Calculated properties

Compound & Symmetry & Theory & Maximum phonon wavenumber [1/cm] & Average phonon frequency [1/cm] & T$_D$ derived from the average phonon frequency [K] & Width of the largest phonon bandgap [1/cm] & ZPE [meV/atom] & Specific heat at constant volume at 298 K [J g⁻¹ K⁻¹] \\
\hline
CaAl$_2$As$_2$ & R$\bar{3}$m & r²SCAN & 433 & 205 & 393 & 85 & 38.1 & 0.466 \\